Calculated properties

## tungsten disulphide (WS2), diffusion of interstitial copper, bulk 2H, singly positive
DFT-r2SCAN results
remark: this method missed its lab check
migration barrier (within the (0 0 1) plane): 0.47 eV

## La2O3 (P-3m1), Ge migration by the vacancy mechanism, hexagonal, on La's site, paired with a vacancy of La, charge -2
DFT-HSE06 results
remark: The lowest form's or the saddle's largest moves, in the smaller cell and then in HSE06, add up to over 0.8 Å, so HSE06's value is less sure
migration barrier (within the (0 0 1) plane): 1.98 eV
top of the highest hop in which the guest moves: 1.98 eV

## SiGe (F-43m, cubic), diffusion of interstitial chromium, ordered zinc-blende, singly positive, unpaired electrons: 5
DFT-HSE06 results
migration barrier (in all three dimensions): 0.65 eV

## magnesia (MgO), diffusion of interstitial arsenic, rock-salt, singly negative
CCSD(T) embedded in RPA+ results
remark: this method missed its lab check
migration barrier (in all three dimensions): 1.03 eV

## hafnia (HfO2), V_{O}-mediated F_{O} diffusion, monoclinic, triply positive
DFT-r2SCAN results
remark: The guest and the vacancy have formal charges of one sign, so they may repel, and be kept together only by the definition; this method missed its lab check
migration barrier (within the (1 0 0) plane): 1.40 eV

## aluminum arsenide (AlAs) (F-43m, cubic), V_{Al}-mediated Si_{Al} diffusion, zinc-blende, doubly negative
DFT-HSE06 results
migration barrier (in all three dimensions): 2.44 eV
top of the highest hop in which the guest moves: 2.44 eV

## C (Fd-3m), Ca migration by the interstitial mechanism, diamond-cubic, charge +2, unpaired electrons: 2
DFT-HSE06 results
remark: In r2SCAN a form with the displaced host atom further from the guest, or the host further rearranged, lies up to 0.6 eV below the lowest compact form; If the spin changes on the way, to 0 unpaired electrons, the barrier in r2SCAN could be as low as 2.29 eV, or lower if opposite spins part; If the spin changes on the way, to 0 unpaired electrons, the barrier in HSE06 could be as low as 2.50 eV, or lower if opposite spins part
migration barrier (in all three dimensions): 2.71 eV

## silicon carbide (SiC), diffusion of interstitial aluminum, 4H, triply positive
RPA+ on r2SCAN's orbitals results
remark: this method missed its lab check
migration barrier (within the (0 0 1) plane): 2.50 eV

## Ti (P63/mmc), In migration by the vacancy mechanism, hcp, on Ti's site, paired with a vacancy of Ti
DFT-r2SCAN results
migration barrier (within the (0 0 1) plane): 0.69 eV
top of the highest hop in which the guest moves: 0.60 eV
upper bound on the migration barrier (in all three dimensions): 0.81 eV
activation energy of diffusion: 2.86 eV
vacancy formation energy: 2.34 eV
solute-vacancy binding energy (positive if they attract): 0.17 eV

## SrRu2O6 (P-31m, trigonal), strontium vacancy hopping, ion charge: 2, path: the easiest
r2SCAN on a learned potential's paths results
migration barrier: 2.14 eV

## germanium (Ge) (Fd-3m, cubic), diffusion of interstitial copper, diamond-cubic, singly positive
DFT-r2SCAN results
remark: The lowest form's or the saddle's largest moves, in the smaller cell and then in HSE06, add up to over 0.8 Å, so HSE06's value is less sure
migration barrier (in all three dimensions): 0.07 eV

## aluminum oxide (Al2O3) (C2/m, monoclinic), diffusion of interstitial zirconium, θ-phase, net charge +4
DFT-r2SCAN results
remark: r2SCAN's barrier changed by +0.51 eV from the smaller supercell to the larger, so it may not be converged in the cell's size; In r2SCAN a form with the displaced host atom further from the guest, or the host further rearranged, lies up to 0.3 eV below the lowest compact form
migration barrier (along [0 1 0]): 1.82 eV
upper bound on the migration barrier (within the (1 0 0) plane): 2.85 eV
upper bound on the migration barrier (in all three dimensions): 3.04 eV

## Ba4HfO6 (R-3c, rhombohedral), barium vacancy hopping, ion charge: 2, path: the easiest
r2SCAN on a learned potential's paths results
migration barrier: 1.85 eV

## gallium(III) phosphide (GaP), diffusion of interstitial zirconium, zinc-blende, singly positive, unpaired electrons: 3
DFT-r2SCAN results
remark: If the spin changes on the way, to 1 unpaired electrons, the barrier in r2SCAN could be as low as 1.49 eV; If the spin changes on the way, to 1 unpaired electrons, the barrier in HSE06 could be as low as 1.59 eV
migration barrier (in all three dimensions): 2.33 eV

## IGZO (InGaZnO4), diffusion of interstitial nitrogen, ordered crystalline, singly negative
RPA+ on r2SCAN's orbitals results
remark: this method missed its lab check
migration barrier (along [0 1 0]): 1.04 eV

## germania (GeO2) (P3_121, trigonal), diffusion of interstitial iron, α-quartz, triply positive, unpaired electrons: 5
DFT-r2SCAN results
migration barrier (along [0 0 1]): 0.35 eV
upper bound on the migration barrier (in all three dimensions): 1.24 eV